Calculated properties

- Ag$_{3}$NbS$_{4}$ (#121): vdW-DF-cx calculated density 5.41 g cm⁻³, E$_{hull}$ (compound itself excluded from the hull) 70 meV/atom
- FeZrF$_{6}$ (#225): r²SCAN calculated density 3.22 g cm⁻³, E$_{hull}$ (compound itself excluded from the hull) 27 meV/atom, cohesive energy (E$_{coh}$) 5.34 eV per atom
- NaBe$_{2}$AlTe$_{4}$ (#7): r²SCAN+rVV10 calculated density 4.37 g cm⁻³, E$_{hull}$ (compound itself excluded from the hull) 88 meV/atom, cohesive energy (E$_{coh}$) 3.38 eV per atom
- Nb$_{4}$Al (#139): r²SCAN calculated density 7.56 g cm⁻³, E$_{hull}$ (compound itself excluded from the hull) 50 meV/atom, cohesive energy (E$_{coh}$) 6.02 eV per atom, density of states at the Fermi level 0.66 per eV per atom
- Ce$_{2}$Mg$_{8}$As$_{7}$ (#166): r²SCAN calculated density 4.29 g cm⁻³, E$_{hull}$ (compound itself excluded from the hull) 9 meV/atom, cohesive energy (E$_{coh}$) 3.44 eV per atom, density of states at the Fermi level 0.11 per eV per atom
- PbBi2CuO5 (P-1): r²SCAN calculated density 8.18 g cm⁻³, cohesive energy (E$_{coh}$) 3.97 eV per atom
- ZrTa$_{2}$ReOs$_{2}$ (#123): r²SCAN calculated density 17.10 g cm⁻³, E$_{hull}$ (compound itself excluded from the hull) 28 meV/atom, cohesive energy (E$_{coh}$) 8.05 eV per atom, density of states at the Fermi level 0.41 per eV per atom
- hollandite-type RbV$_{4}$O$_{8}$: r²SCAN calculated density 4.72 g cm⁻³, E$_{hull}$ (compound itself excluded from the hull) 20 meV/atom, cohesive energy (E$_{coh}$) 5.85 eV per atom, density of states at the Fermi level 0.46 per eV per atom
- BaNiRuSb2 (P4/nmm): r²SCAN calculated density 7.52 g cm⁻³, E$_{hull}$ (compound itself excluded from the hull) 46 meV/atom, cohesive energy (E$_{coh}$) 4.16 eV per atom, density of states at the Fermi level 0.67 per eV per atom
- ZrGeTe$_{4}$ (#36): r²SCAN calculated density 5.93 g cm⁻³, E$_{hull}$ (compound itself excluded from the hull) -35 meV/atom, cohesive energy (E$_{coh}$) 3.71 eV per atom
- rock-salt SnTe (Fm-3m): r²SCAN+rVV10 calculated density 6.45 g cm⁻³, E$_{hull}$ (compound itself excluded from the hull) -54 meV/atom, cohesive energy (E$_{coh}$) 3.27 eV per atom [measured: density = 6.44 g/cm³ (rock salt, 300 K), cohesive energy = 568 kJ/mol (heats of formation)]
- PbMgB$_{2}$O$_{5}$ (#2): r²SCAN calculated density 5.32 g cm⁻³, E$_{hull}$ (compound itself excluded from the hull) 58 meV/atom, cohesive energy (E$_{coh}$) 5.86 eV per atom
- Ba2MnReO6 (R-3m): PBE+U calculated density 6.88 g cm⁻³, density of states at the Fermi level 0.30 per eV per atom
- manganese distannide (#140): r²SCAN+rVV10 calculated density 7.84 g cm⁻³, E$_{hull}$ (compound itself excluded from the hull) 14 meV/atom, cohesive energy (E$_{coh}$) 3.50 eV per atom, density of states at the Fermi level 0.36 per eV per atom
- Na$_{4}$PbS$_{4}$ (#114): r²SCAN calculated density 3.26 g cm⁻³, E$_{hull}$ (compound itself excluded from the hull) 9 meV/atom, cohesive energy (E$_{coh}$) 3.12 eV per atom
- CoMn(TeO$_{3}$)$_{2}$ (#8): r²SCAN+U calculated density 4.99 g cm⁻³
- fluorosulfuryl azide (#9): r²SCAN+D4 calculated density 2.12 g cm⁻³, E$_{hull}$ (compound itself excluded from the hull) 348 meV/atom
- iron germanide (#12): PBE calculated density 7.70 g cm⁻³, E$_{hull}$ (compound itself excluded from the hull) 28 meV/atom, cohesive energy (E$_{coh}$) 4.42 eV per atom, density of states at the Fermi level 0.46 per eV per atom
- RbYS2 (P63/mmc): r²SCAN+rVV10 calculated density 3.68 g cm⁻³, cohesive energy (E$_{coh}$) 5.01 eV per atom
- lithium metaphosphate (#39): r²SCAN calculated density 2.40 g cm⁻³, E$_{hull}$ (compound itself excluded from the hull) 18 meV/atom, cohesive energy (E$_{coh}$) 5.14 eV per atom [measured: LiPO3 (phase not stated): density = 2.461 g/cm³]
- Pb2Bi2O4Te (I4/mmm): r²SCAN calculated density 9.13 g cm⁻³, E$_{hull}$ (compound itself excluded from the hull) 19 meV/atom, cohesive energy (E$_{coh}$) 3.73 eV per atom
- BaSc$_{2}$OF$_{6}$ (#65): r²SCAN calculated density 4.16 g cm⁻³, cohesive energy (E$_{coh}$) 5.94 eV per atom
- ZnFe$_{3}$O$_{2}$(PO$_{4}$)$_{2}$ (#5): r²SCAN+U calculated density 4.23 g cm⁻³, E$_{hull}$ (compound itself excluded from the hull) 18 meV/atom
- AgHg$_{4}$O$_{4}$F (#15): r²SCAN+rVV10 calculated density 10.54 g cm⁻³, E$_{hull}$ (compound itself excluded from the hull) 4 meV/atom, cohesive energy (E$_{coh}$) 2.44 eV per atom
- V$_{2}$MoRuP$_{4}$ (#7): r²SCAN calculated density 6.43 g cm⁻³, cohesive energy (E$_{coh}$) 5.10 eV per atom, density of states at the Fermi level 0.391 per eV per atom
- Cs2MnCl6 (Fm-3m): r²SCAN+U+rVV10 calculated density 3.44 g cm⁻³, E$_{hull}$ (compound itself excluded from the hull) -50 meV/atom
- B1 titanium carbide: PBE calculated density 4.89 g cm⁻³, E$_{hull}$ (compound itself excluded from the hull) -32 meV/atom, cohesive energy (E$_{coh}$) 7.40 eV per atom, density of states at the Fermi level 0.14 per eV per atom [measured: density = 4.91 g/cm³ (cubic fcc), cohesive energy = 7.1 eV per atom (cubic, atomization energy from thermochemical data at 298 K)]
- NaSrFeF$_{6}$ (#19): r²SCAN+U calculated density 3.60 g cm⁻³, E$_{hull}$ (compound itself excluded from the hull) 1 meV/atom
- Ag$_{2}$Ni$_{5}$O$_{12}$ (#2): r²SCAN calculated density 5.61 g cm⁻³, E$_{hull}$ (compound itself excluded from the hull) 61 meV/atom, cohesive energy (E$_{coh}$) 4.03 eV per atom, density of states at the Fermi level 0.19 per eV per atom
- Na$_{4}$WO$_{5}$ (#79): r²SCAN calculated density 4.79 g cm⁻³, E$_{hull}$ (compound itself excluded from the hull) 28 meV/atom
- MnVO$_{3}$ (#33): r²SCAN+U calculated density 5.11 g cm⁻³
- CrO2 (C2/m): r²SCAN+U calculated density 4.75 g cm⁻³, E$_{hull}$ (compound itself excluded from the hull) 33 meV/atom, density of states at the Fermi level 0.15 per eV per atom [measured: CrO2 (tetragonal, P42/mnm): density = 4.89 g/cm³ (298 K)]